Calculated properties

| formula | symmetry | method | net spin moment [μB per atom] |
|---|---|---|---|
| Sc2Hf3ZrC4N2 | Pmma | r²SCAN | 0.0 |